Bi1 La1 Rb2 S2 Te2 [P2/m, monoclinic]
functional: DFT-r2SCAN
remark: doubtful: the cell and its end members may not have kept one structure
enthalpy of mixing ΔH_mix from the P2/m end members Rb₂LaBiTe₄ and Rb₂LaBiS₄: 40.81 meV atom⁻¹